First-principles data

| Crystal | Space group | Functional | Result |
|---|---|---|---|
| Eu4Mg3H14 | P-62m | r2SCAN shifted to the HSE06 gap | theoretical absorption onset energy minus bandgap 0.00 eV; lowest photon energy with direct absorption coefficient α_dir ≥ 10 μm⁻¹ 2.25 eV; coefficient of direct absorption for 589 nm light 0.00 per μm; ideal solar cell efficiency for a 0.5 μm thick absorber with direct absorption only 18.5 % |
| CuInPtZr | F-43m, #216 | r2SCAN | Fermi-level DOS including spin-orbit effects 0.35 per eV per atom |
| CuNiO6Te | P42nm, #102 | r2SCAN+U | Fermi-level DOS including spin-orbit effects 0.07 per eV per atom |
| GaN3Sr3 | R3m, #160 | r2SCAN | theoretical Eg^dir 1.41 eV |
| HfLi2Rb2S4 | C2/m, #12 | r2SCAN | E_hull 9 meV atom⁻¹; E_coh 4.19 eV/atom; calculated density 4.01 g/cm3; formation energy with SOC -1.649 eV/atom |
| CaPt3O6 | Cmmm | r2SCAN shifted to the HSE06 gap | n∞ 3.02; electronic contribution to the dielectric constant 9.10; refractive index at 589 nm 3.42; long-wavelength birefringence 0.462; optical birefringence at 589 nm 0.210; lowest photon energy with direct absorption coefficient α_dir ≥ 1 μm⁻¹ 1.39 eV |
| C6H18HgMnN4Sb2Se5 | P-1, #2 | r2SCAN+rVV10 | m*_DOS,h 6.4 m_0; valence band effective density of states Nv at 300 K 4e+20 cm^-3; ΔE to next VB (same spin) 0.11 eV |
| GeIr2Sb | Pmc21, #26 | r2SCAN | shortest Ir–Ge distance 2.41 Å; shortest Ir–Sb distance 2.61 Å |
| GeO5Pb3 | P21, #4 | r2SCAN | slope of Eg versus pressure 13.1 meV/GPa; theoretical band gap volume deformation potential -0.40 eV; theoretical direct-gap volume deformation potential aV 0.96 eV; bulk modulus under hydrostatic loading 30.3 GPa |
| Co5Zn3 | Cmmm, #65 | r2SCAN | orbital-resolved DOS at EF for Co 3d (eV⁻¹ per Co atom) 0.55; orbital-resolved DOS at EF for Zn 3d (eV⁻¹ per Zn atom) 0.009 |
| Y3Ni4Ga4 | I-43m | r2SCAN | orbital-resolved DOS at EF for Y 4d (eV⁻¹ per Y atom) 0.62; orbital-resolved DOS at EF for Ni 3d (eV⁻¹ per Ni atom) 0.51; orbital-resolved DOS at EF for Ga 4s (eV⁻¹ per Ga atom) 0.021; orbital-resolved DOS at EF for Ga 4p (eV⁻¹ per Ga atom) 0.37 |
| CoRuSi | P4/nmm, #129 | r2SCAN | density of states at the Fermi energy 0.69 per eV per atom |
| AlGa2Te3 | C2/m, #12 | r2SCAN+rVV10 | occupation n_4s per Ga atom 1.2; centre of gravity of the occupied Ga 4s states with respect to the top of the valence band -6.62 eV; occupation n_4p per Ga atom 1.9; occupation n_3p per Al atom 1.9; occupation n_5s per Te atom 1.7; centre of gravity of the occupied Te 5s states with respect to the top of the valence band -11.20 eV |
| In2O6W | P42/mnm, #136 | r2SCAN | slope of Eg versus pressure 14.7 meV/GPa; theoretical band gap volume deformation potential -2.84 eV; theoretical direct-gap volume deformation potential aV -2.84 eV; bulk modulus under hydrostatic loading 194 GPa |
| CoCr8 | I4/mmm, #139 | r2SCAN | intraband plasma frequency 2.78 eV; Fermi velocity vF (rms) 2.60 ×10⁵ m/s; λ × ρ0 20.2 ×10⁻¹⁶ Ω m²; minimum plasma frequency 2.74 eV; largest principal value of ωp 2.87 eV; electrical resistivity times electron mean free path (ρ·λ) for transport along the best axis 18.7 ×10⁻¹⁶ Ω m² |
| RbAc2I7 | Cmmm | r2SCAN+rVV10 | Bader volume averaged over Rb sites 35.8 Å³; Bader volume averaged over Ac sites 26.3 Å³; Bader volume averaged over I sites 55.3 Å³ |
| Al4O11Pu4 | Pm, #6 | r2SCAN shifted to the HSE06 gap | real part of the refractive index at 589 nm with the electric field 31° off the a axis 1.02; RI at 589 nm (31° from the c axis) 1.19; b-axis refractive index at 589 nm 2.11 |
| BiO2SeY | P21/m, #11 | HSE06 | theoretical VBM–CBM gap 2.87 eV |
| Ag4MnS8Y3 | C2/m, #12 | r2SCAN | magnetization M 0.25 μB/atom |
| CuTi4Zr | P4/mmm, #123 | r2SCAN | average QTAIM charge of Zr -0.14 e; average QTAIM charge of Cu -1.22 e |
| B2In2MgO6 | P-1, #2 | r2SCAN | electron band mass 0.85 m_0 |
| Cu3O4Ra | Cmmm, #65 | r2SCAN+U | ΔHf -1.31 eV/atom |
| L11 AgPd | - | r2SCAN | interband imaginary permittivity ε″ at 3 eV 9.9; interband imaginary permittivity ε″ at 5 eV 4.5 |
| K2ScTe4U | P2/m, #10 | r2SCAN+rVV10 | centre of gravity of the occupied U 5f states with respect to the top of the valence band -0.30 eV; occupation n_5s per Te atom 1.7; centre of gravity of the occupied Te 5s states with respect to the top of the valence band -11.36 eV; occupation n_5p per Te atom 4.8; centre of gravity of the occupied Te 5p states with respect to the top of the valence band -2.96 eV |